{"formula": "PtTa2S6", "sg": "C2/m, No. 12", "case": "sheet, 2L", "xc": "HSE06+D3(BJ)", "theoretical band gap [eV]": 0.00}
{"formula": "ZnIn2GeN4(100) slab", "sg": "I-42m, No. 121", "case": "film 9.5 angstroms in thickness", "xc": "PBEsol", "surface energy [J/m2]": 2.40}
{"formula": "Sc4CoCu3", "sg": "P4/mmm", "case": "(110) surface, 8.9 Å film", "xc": "HSE06", "remark": "doubtful", "work function [eV]": 3.53}
{"formula": "CdO", "sg": "Fm-3m", "experiment": "formation enthalpy -61.7 kcal/mol (monteponite, 298 K)", "xc": "LDA", "energy of formation [eV/atom]": -1.49}